Calculated properties

| formula | symmetry | case | method | remark | result | measured |
|---|---|---|---|---|---|---|
| CB4Cl6O | R3m | - | TASK | doubtful | average electron effective mass 6.11 m_0 | - |
| Ge2SiC | R-3m | - | r2SCAN+rVV10 | - | lattice parameter a 3.730 Å; length of lattice vector c 35.53 Å; crystal density 4.315 g cm⁻³; ⟨dNN⟩ 2.138 Å; minimum first-shell coordination distance d_min of Ge 1.939 Å; first-shell Ge bond distance (max.) 2.374 Å | - |
| InAlSe3 | Cmc21 | +3% (010) biaxial strain | rev-vdW-DF2 | - | mean atomic volume 26.9 A^3/atom | - |
| Cs2ZnClI3 | Immm | - | GGA-PBEsol | - | mean atomic volume 39.1 A^3/atom | - |
| Pb3SeO6 | R-3 | using the Ba3SeO6 cell parameters | GGA-PBEsol | - | calculated minimum vertical band gap 1.167 eV | - |
| Hf2Re3Fe | R-3m | - | MACE-MPA-0 (machine-learned potential) | - | mean atomic volume 16.7 A^3/atom | - |
| Ba2SnO2S2 | P21/m | - | r²SCAN | - | mean atomic volume 23.7 A^3/atom | - |
| As2SSe2 | C2/m | at 2 GPa | rev-vdW-DF2 | doubtful: two programs disagree under rev-vdW-DF2 | hole effective mass (harmonic mean over directions) 0.277 m_0 | - |
| AuNi2IO6 | R3 | - | HSE | doubtful | mean atomic volume 11.8 A^3/atom | - |
| stannic selenide | R-3m | - | rev-vdW-DF2 | - | calculated minimum vertical band gap 0.698 eV | SnSe2 (phase not stated): smallest direct gap = 1.97 eV (single crystal, 77 K, allowed direct transitions, n-type, optical absorption) |
| Au2In | P63/mmc | - | GGA-PBEsol | - | heat of formation -0.11 eV per atom | - |
| PtRh3Al | Imm2 | - | SevenNet-l3i5 (machine-learned potential) | doubtful: it relaxed to a cell whose proportions differ from the given one's by over 8% | heat of formation -0.37 eV per atom | - |